Crystal, Symmetry, Case, Theory, Remark, Specific surface energy [J m-2], experiment
H5As3O10 (triarsenic acid), #2, (010) face, r2SCAN+rVV10, -, 0.31, -
BiCoTi, #216, "(100) face, treated as non-magnetic", DFT-r2SCAN, may be polar, 1.96, -
GaSiO3, #162, (11-20) face, DFT-r2SCAN, -, 1.27, -
MoScSi, #189, (21-30) face, DFT-r2SCAN, -, 2.13, -
hexagonal La2O3, P-3m1, (01-12) surface, DFT-r2SCAN, -, 0.87, -
gamma′-NiFe3N, -, (100) face, DFT-r2SCAN, -, 1.79, -
Zr6PtSb2, P-62m, (21-30) surface, DFT-r2SCAN, -, 1.71, -
Mn5O8, #12, (201) face, r2SCAN+U, perhaps lowered by a distortion, 1.05, -
Co4Fe, #87, (100) face, DFT-r2SCAN, -, 2.76, -
orthorhombic strontium digermanide, -, (210) face, DFT-r2SCAN, -, 0.51, -
α-Si3N4, P31c, (0001) surface, DFT-r2SCAN, -, 2.76, Si3N4 (phase not stated): mean surface energy = 1.8 J/m² (clean powder)
P4Se5, #33, (301) face, r2SCAN+D4, perhaps lowered by a distortion, 0.10, -
Y2Ru2O7 (yttrium ruthenate), #227, (110) face, DFT-r2SCAN, -, 1.48, -
Ti2DyNaO6, #31, (010) face, r2SCAN+U, -, 1.09, -
MoVHf, #74, (001) face, DFT-r2SCAN, -, 2.60, -
Ag3La5, #140, (103) face, DFT-r2SCAN, -, 0.84, -
A-site-ordered perovskite V4Mn3CaO12, -, (310) face, DFT-r2SCAN, -, 1.44, -
ScBa2O4, #139, (001) face, DFT-r2SCAN, -, 0.52, -
GaNaTe2, #140, (110) face, r2SCAN+rVV10, may be polar, 0.71, -
CuCo2Fe8, #12, (20-1) face, DFT-r2SCAN, -, 2.43, -
Al8Fe5, #217, (110) face, DFT-r2SCAN, -, 1.50, -
Ti3Si2, #127, (111) face, DFT-r2SCAN, -, 2.26, -
CaLa2Se4, I-42d, (211) surface, DFT-r2SCAN, -, 0.63, -
MnCa5O6, #12, (101) face, DFT-r2SCAN, -, 0.76, -